## orthorhombic Sr(OH)₂ (Pnma)
HSE06 results
calculated band-gap energy: 5.9 eV

## Hf4Hg2CN2 (P-3m1)
r2SCAN+rVV10 results
ΔHf: -1.2 eV per atom

## N2 on NaF(001) at +1% strain
PBE-D3 results
separation between adsorbate and surface site: 2.69 Å
vacuum-level shift ΔE_vac: -0.034 eV

## Ca2RhSi2 (C2/m), (20-1) surface
r²SCAN results
work function φ: 2.3 eV